We ran r2SCAN on diffusion of the Co vacancy along the Σ5 (310)[001] symmetric tilt grain boundary in fluorite CoSi2 (remark: not checked against measurements) and found that its lowest-direction migration energy relative to bulk is -0.02 eV.
We ran transition-state theory on RPBE//r²SCAN+rVV10 on the etch step (*O)SiF3 + COF2(g) → *OCOF + SiF4(g) (COF2 breaking the last Si-O back bond; once the site has reacted with 2 HF) on a-SiO2 with a surface fluorine concentration of 4.1 at./nm² (Si center with bond distances of 1.56, 1.57 and 1.57 Å to F and 1.60 Å to O before reaction, 1.60 Å bond cleaved, 1.45 nm² simulation cell) (remark: r2SCAN+rVV10 missed its lab check on barriers; one patch of a glass that a learned potential made; one site of one small amorphous model; the surface is metastable, as it has a lower form) and found that its log₁₀ of the barrier-crossing rate (s⁻¹ per free site) from the gas phase at 25 °C and 1 Torr is -56.4, its log₁₀ of the barrier-crossing rate (s⁻¹ per free site) from the gas phase at 250 °C and 1 Torr is -32.4 and its log₁₀ of the barrier-crossing rate (s⁻¹ per free site) from the gas phase at 600 °C and 1 Torr is -19.5.
When CH3CH2I(ads) → CH2CH2I(ads) + H(ads) on acetylacetonate-covered Ru(0001) (2.5 ligands/nm²) (1.59 nm² cell, acac: acetylacetonate) is calculated with RPBE//rev-vdW-DF2 (remark: the barrier may be too high, as the path starts above the reactants' lowest state; the reactant is unbound in this method, so this means little), the ETS − EIS, with the adsorbed reactant as initial state is 0.89 eV.
We ran r2SCAN on Sb substituting for Ta in amorphous Ru37Ta37N26 (averaged over sites) (remark: not checked against measurements; a learned potential made the glass; some hops end in hardly any well; only 2 sites gave a value; sites were chosen for an easy hop of the host's atom) and found that its vacancy-mediated migration barrier into an adjacent Ta vacancy is 0.81 eV.
When an extra Ag atom in porous organosilicate glass (SiCOH) with two methyl groups to three Si (charge 0, mean over cells' lowest sites) is calculated with r2SCAN (remark: the glass is a bond-switching model), the atoms-in-molecules (AIM) charge on Ag is 0.07 e and the spin moment of the whole cell (N↑ − N↓) is 1 Bohr magnetons.
We ran r²SCAN+rVV10//rev-vdW-DF2 on Ni(EtCp)2 adsorbed on Al/Ni-terminated NiAl(110) precovered with 1.8 CH3CH(CH2)CH3 per nm² (1.64 nm² cell) (remark: the same calculation in rev-vdW-DF2 missed its lab check on clean surfaces) and found that its surface binding energy of the adsorbate, Eb (negative if bound) is -0.72 eV.
We ran HSE06 on H interstitial defect in a-In-Ga-Sn-Zn-O (In:Ga:Sn:Zn = 2:1:1:2 at.) (averaged over sites) (remark: a learned potential made the glass; not checked against measurements; in r2SCAN it would probably ionise first at some sites) and found that its lowest single-jump barrier, M–H → M′–H, charge -1 is 0.98 eV.
When an aluminum–hydrogen defect pair (Al_Ti–H_i) in rutile (TiO2) (charge +1, spin 1/2, about C1 symmetry, nucleus: O with 3 Ti at 1.90 to 2.12 Å, 2.73 Å from the atom with the most spin) is calculated with DD-PBE0 on HSE06 geometries, the isotropic ¹⁷O hyperfine constant A_iso is -5.09 MHz, the anisotropic part b of the ¹⁷O hyperfine interaction (A∥ = a_iso + 2b) is -6.07 MHz and the site spin magnetisation (Voronoi-cell integration) is 0.035 electrons.